Simulation summary

1. surface reaction Mo(C6H6)2* → Mo(cyclo[CCHCHCHCHCH])(C6H6)* + H* on Mo(321) with a preadsorbed CO coverage of 6.6 per nm², simulation cell of 1.67 nm² in the surface plane: rev-vdW-DF2 (remark: this method missed its lab check on clean surfaces' barriers) ETS − E(gas-phase reactant) -2.89 eV
2. SiH3Cl* → SiH2Cl* + H* step on IrSi(011) with Si termination, axes b < a < c, and 8.9 Cl per nm² preadsorbed, simulation cell of 1.57 nm² in the surface plane: rev-vdW-DF2 (remark: this method missed its lab check on clean surfaces' barriers; the saddle has no imaginary mode on a rigid slab; any barrier to entering the layer is left out; DFT didn't follow the whole path) ETS − E(gas-phase reactant) 0.22 eV
3. formation of HCO* and H* from HCHO* on the Ru(0001) slab with Cp preadsorbed at a surface density of 1.9 nm⁻², simulation cell of 1.59 nm² in the surface plane: RPBE//rev-vdW-DF2 (remark: any barrier to entering the layer is left out; a reactant or product has no intact minimum) ETS − E(gas-phase reactant) -0.37 eV
4. the reaction Ti(N(CH3)2)2Cl2* → Ti(N(CH3)2)2Cl* + Cl* on Al-terminated γ-TiAl(110) precovered with 7.3 CH3 per nm², 1.37 nm² cell: optB88-vdW//rev-vdW-DF2 (remark: the same calculation in rev-vdW-DF2 missed its lab check on clean surfaces' barriers; the barrier may be far too high, as the path may not begin at the reactant's lowest pose; the surface itself rearranges; counts from the reactant's rearranged layer; any barrier to entering the layer is left out) ETS − E(gas-phase reactant) 0.16 eV
5. O-O bond scission in adsorbed O2 to give 2 O* on Rh(211) precovered by 5.6 Cl nm⁻², simulation cell of 1.07 nm² in the surface plane: optB88-vdW//rev-vdW-DF2 (remark: the same calculation in rev-vdW-DF2 missed its lab check on clean surfaces' barriers; any barrier to entering the layer is left out; the saddle is mainly another motion than the bond's breaking) ETS − E(gas-phase reactant) -0.92 eV
6. reaction Ir(EtCp)(chd)* → Ir(cyclo[CH2CHCHCHCHCH])(EtCp)* + H* on Ir(111) precovered with 5.6 CO per nm², 1.61 nm² cell, chd: 1,3-cyclohexadiene: RPBE//rev-vdW-DF2 (remark: any barrier to entering the layer is left out) ETS − E(gas-phase reactant) 1.58 eV
7. Si2Cl6* → 2SiCl3* step on Si-terminated NbSi2(10-12) + 7.8 Cl/nm², simulation cell of 1.53 nm² in the surface plane: optB88-vdW//rev-vdW-DF2 (remark: the same calculation in rev-vdW-DF2 missed its lab check on clean surfaces' barriers; the surface itself rearranges; counts from the reactant's rearranged layer; the top may be too high, as its layer is in a higher form than the reactant's; only an estimate, as no saddle converged) ETS − E(gas-phase reactant) 3.50 eV
8. the reaction Al(CH3)2Cl* → Al(CH3)Cl* + CH3* on Al/Rh-terminated RhAl(110) precovered with 11.9 F per nm², 1.01 nm² cell: optB88-vdW//rev-vdW-DF2 (remark: the same calculation in rev-vdW-DF2 missed its lab check on clean surfaces' barriers; the layer has a lower arrangement that the search missed; the saddle has no imaginary mode on a rigid slab; the surface itself rearranges; the layer rearranges into a higher form than its reference, and a lower one may exist; may include a further rebuilding of the surface; any barrier to entering the layer is left out) ETS − E(gas-phase reactant) -1.68 eV